{"compound": "Ag2AuCa3PSb2", "space_group": "Amm2, orthorhombic", "method": "DFT (PBEsol)", "highest zone-centre vibration of the computed cell [cm⁻¹]": 248.2}